Within DD-RSH-CAM+SOC, Ba3Ge2O6Sr [P-3m1, #164] (at the lattice parameters of Ba3SrSn2O6) is found to have a calculated energy band gap of 3.92 eV. Within LDA, Co3Mn8Nb [P3m1, #156] (remark: doubtful: it includes the strain energy of another functional's geometry) is found to have a formation enthalpy of 0.04 eV/atom. Within AM05+U, F6MoZn [R-3, #148] is found to have a maximum site-projected spin moment of 1.719 Bohr magnetons. Within HSE, orthorhombic perovskite cadmium titanium oxide [Pnma, #62] is found to have a threshold energy for strong absorption (10 per micrometer) of 4.051 eV, a R at 589 nm of 17.52 %, a 589 nm refractive index of 2.440, an imaginary part of the refractive index at 589 nm of 0.000, a 193 nm refractive index of 1.774 and an imaginary part of the refractive index at 193 nm of 1.110. Sc6Al2O [Fm-3m] was studied in GGA-PBEsol, where its lowest Γ-point phonon frequency excluding acoustic modes (imaginary reported as negative) equals 105.8 cm⁻¹. Within GGA-PBEsol, CaCuSb2 [P4/nmm, #129] is found to have a formation enthalpy of -0.51 eV/atom. Within HSE, AlNiTa6 [Pm-3, #200] is found to have an electronic density of states near the Fermi level (within about 0.2 eV) of 1.061 states/eV per atom. InTe4Ti2 [P2/m, #10] (at the lattice parameters of Zr2InTe4) was studied in MACE-MPA-0 (machine-learned potential), where its GH equals 10.94 GPa, its E_Hill equals 26.56 GPa, its Poisson's ratio from the Hill-averaged bulk and shear moduli equals 0.214, its longitudinal acoustic velocity (polycrystalline average) equals 2.442 km/s, its transverse wave speed cT in a polycrystalline solid equals 1.473 km/s and its Debye temperature from elastic constants equals 149.8 K. AuGeSm [Cmc21, #36] was studied in r²SCAN, where its magnetic moment equals 0.00 μB/atom. Within HSE06+D3(BJ), LiCuCl3 [Cmc21] (remark: doubtful: it includes the strain energy of another functional's geometry) is found to have a formation enthalpy of -1.19 eV/atom. Within MACE-MPA-0 (machine-learned potential), C2GaNb4P [P-6m2, #187] (at 3 gigapascals) is found to have a volume per atom of 14.1 Å³/atom. Within r²SCAN, titanium monocarbide (TiC) [P63/mmc, #194] is found to have an electronic density of states near the Fermi level (within about 0.2 eV) of 0.238 states/eV per atom and a ⟨vF⟩ of 4.438 10⁵ m/s. Within SCAN, Cr2Ru [Fd-3m, #227] is found to have a calculated energy band gap of 0.00 eV. Within GGA-PBEsol, Ag2GeSSe2 [Cmc21, #36] is found to have a formation enthalpy of -0.17 eV/atom. Se4SnZn2 [I-4, #82] was studied in MACE-MPA-0 (machine-learned potential), where its elastic modulus C44 equals 26.65 GPa, its Poisson's ratio from the Hill-averaged bulk and shear moduli equals 0.259, its longitudinal acoustic velocity (polycrystalline average) equals 3.466 km/s, its transverse wave speed cT in a polycrystalline solid equals 1.978 km/s and its Debye temperature from elastic constants equals 218.7 K. Within PBE0@PBE, a 2D form of ordered SnS0.5Se0.5 (both in-plane lattice constants changed by +1.5%) is found to have an E_vac − E_VBM of 4.89 eV. Within HSEsol, lithium azide (LiN3) [R-3m, #166] (+2.25% shear deformation between [0001] and [1-100]) is found to have a calculated energy band gap of 4.69 eV. Within r2SCAN+rVV10, Al8NbNi2 [Immm, #71] ((100)-plane biaxial strain: +4.5%) is found to have an energy relative to the unstrained structure of 33.89 meV per atom and a mean in-plane normal stress in the tension-positive convention of 7.806 GPa. Ag4Co [Ibam] was studied in GGA-PBEsol, where its volume per atom equals 15.8 Å³/atom. Within MACE-MPA-0 (machine-learned potential), Au4MgScZn2 [R-3m, #166] (R-3m chemical order, 50% hetero-pairs) is found to have a Debye temperature from elastic constants of 175.1 K. molybdenum ditelluride (MoTe2) [C2/m, #12] was studied in LDA, where its electronic density of states near the Fermi level (within about 0.2 eV) equals 0.326 states/eV per atom, its GH equals 21.77 GPa, its E_Hill equals 56.03 GPa and its Poisson's ratio from the Hill-averaged bulk and shear moduli equals 0.287. NaAlSiO4 [I-4] was studied in DSH, where its calculated minimum vertical band gap equals 9.468 eV. Within rVV10, C2H7N3Se2 [P-1, #2] is found to have a volume per atom of 10.7 Å³/atom. Within r²SCAN, Mg2Pb3S3Se2 [Imm2, #44] (at 8 gigapascals) is found to have a conduction-band effective mass of 0.28 m₀.